When the etch step (*O)2(*S)SiF + HF(g) → (*O)2SiF2 + *SH (HF breaking the Si-S back bond; S in place of one of the site's O neighbours) on OH-terminated SiO2(101) (α-cristobalite, single silanols, 4.9 OH nm⁻²) (in-plane cell area of 1.63 nm²) is calculated with RPBE//r2SCAN+rVV10 (remark: r2SCAN+rVV10 missed its lab check on barriers; a higher saddle may lie on the way), the E_act (adsorbed reactants → TS) is 1.76 eV, the ΔE‡ measured from the separated reactants is 1.33 eV and the reverse activation energy is 0.72 eV.

We ran RPBE//r2SCAN+rVV10 on the reaction Si3H8(g) + H* → Si2H5* + SiH4(g) (exchange with a surface group; the molecule's Si atom gives one of its own H atoms to the leaving group, and takes the surface's) at a surface Si atom at a step's edge on H/Si(001)-(2×1) with unrebonded SB-type steps (surface supercell of 4.73 nm²) (remark: not checked against measurements) and found that its barrier height referenced to the adsorbed state is 1.69 eV, its apparent barrier referenced to separated reactants is 1.98 eV, its reverse activation energy from the adsorbed products is 1.48 eV and its overall barrier height, largest energy difference between any state and a later, higher one, counting desorption is 1.98 eV.